{"compound": "FeSnRuO6", "space_group": "P42nm", "system": "(110) surface, ending in 3 O over Fe2Sn2Ru2O6", "method": "DFT-r2SCAN", "γ_surf [J/m^2]": 0.93}
{"compound": "Cu2CdGeTe2S2", "space_group": "C2", "system": "Li on Cd's site, in the growth that favours it most", "method": "r2SCAN with HSE06 band edges", "defect formation energy of the 0 charge state for E_F at the valence band edge [eV]": 0.68, "defect formation energy of the -1 charge state for E_F at the valence band edge [eV]": 0.72}
{"compound": "InNbO₄", "space_group": "C2/m", "system": "Ni_Nb center", "method": "DFT-HSE06", "(+3/+2) charge transition level above the VBM [eV]": 0.07, "(+3/+2) charge transition level below the CBM [eV]": 4.98, "(+2/+1) charge transition level above the VBM [eV]": 1.07, "(+2/+1) charge transition level below the CBM [eV]": 3.99, "(+1/-1) charge transition level above the VBM [eV]": 1.73, "(+1/-1) charge transition level below the CBM [eV]": 3.32}
{"compound": "BiOSe (101)", "space_group": "I4/mmm", "system": "Bi termination above O", "method": "DFT-r2SCAN", "γ_surf [J/m^2]": 0.39}
{"compound": "1T-PtS₂", "space_group": "P3̄m1", "system": "Se_S center, under the most favorable growth conditions for the defect", "method": "r2SCAN+rVV10 with HSE06 band edges", "defect formation energy of the 0 charge state for E_F at the valence band edge [eV]": 0.02}
{"compound": "HfMnSi (101)", "space_group": "Pnma", "system": "HfSi termination above Hf", "method": "DFT-r2SCAN", "E_vac − E_F [eV]": 3.76}
{"compound": "ZnTe", "space_group": "F-43m", "system": "vacancy of Zn next to interstitial H", "method": "DFT-HSE06", "E_b (V_Zn (q = -1) + Hᵢ (q = +1) -> (V_Zn–Hᵢ) (q = 0), energy released on pairing) [eV]": 1.19, "E_b (V_Zn (q = -2) + Hᵢ (q = +1) -> (V_Zn–Hᵢ) (q = -1), energy released on pairing) [eV]": 1.48}
{"compound": "polar orthorhombic HfO₂", "space_group": "Pca2₁", "system": "(Si_Hf + Ta_Hf) complex", "method": "DFT-HSE06", "remark": "some electrons of Si_Hf–Ta_Hf(-7) may be the host's own; Si_Hf–Ta_Hf(-7) may not be converged; shallow levels aren't counted", "lowest stable charge state q_min [e]": -7}
{"compound": "AgSiF₅ (110)", "space_group": "C2/c", "system": "Ag termination above F, from the bulk band edges", "method": "DFT-r2SCAN", "E_vac − E_VBM [eV]": 7.53}
{"compound": "Ba₂ZnO₃ (010)", "space_group": "C2/c", "system": "2 Ba termination above 2 O", "method": "DFT-r2SCAN", "filled surface-state level above E_v [eV]": 0.41, "mean tensile surface stress (τ_11 + τ_22)/2 [N/m]": 1.6}
{"compound": "3C-SiC", "space_group": "F-43m", "system": "Al on Si's site next to O on C's site", "method": "DFT-HSE06", "remark": "shallow levels aren't counted", "only thermodynamically stable charge state [e]": 1}
{"compound": "Pd₄Ge (010)", "space_group": "Cmmm", "system": "2 Pd termination above Ge", "method": "DFT-r2SCAN", "E_vac − E_F [eV]": 4.87}
{"compound": "sulvanite-type Cu₃TaTe₄", "system": "V_Te center, under the most favorable growth conditions for the defect", "method": "r2SCAN+rVV10 with HSE06 band edges", "defect formation energy of the +2 charge state for E_F at the valence band edge [eV]": 3.06, "defect formation energy of the +1 charge state for E_F at the valence band edge [eV]": 2.77, "defect formation energy of the 0 charge state for E_F at the valence band edge [eV]": 3.26, "defect formation energy of the -1 charge state for E_F at the valence band edge [eV]": 4.67, "defect formation energy of the -2 charge state for E_F at the valence band edge [eV]": 6.60}
{"compound": "LiNbO3-type LiTaO₃", "method": "DFT-r2SCAN", "theoretical band gap [eV]": 4.36, "observed": "band gap 4.6 eV"}
{"compound": "SmPdGa (001)", "space_group": "Pnma", "system": "Sm termination above Pd", "method": "DFT-r2SCAN", "mean tensile surface stress (τ_11 + τ_22)/2 [N/m]": 1.6}
{"compound": "TbErAg₂Se₄", "space_group": "Cmm2", "system": "Tm_Tb center, under the most favorable growth conditions for the defect", "method": "r2SCAN with HSE06 band edges", "defect formation energy E^f for a mid-gap Fermi level [eV]": 0.02}